First-principles data

| crystal | space group | system | functional | d_min(O–Al), q = +1 [Å] | d_min(O–Al), q = 0 [Å] | d_min(O–Al), q = -2 [Å] |
|---|---|---|---|---|---|---|
| Al4Sb3As | P-43m | O_i defect, chemically ordered alloy | DD-RSH-CAM | 1.79 | 1.76 | 1.83 |